ωB97X-D3(BJ) predicts that the gas-phase addition MoO2I2 + Si2H6 → Mo(SiH3O)2I2 has an entropy of reaction at 298 K and 1 bar of -140.1 J/(mol K) and a ZPE contribution to the enthalpy of reaction of 9.6 kJ/mol.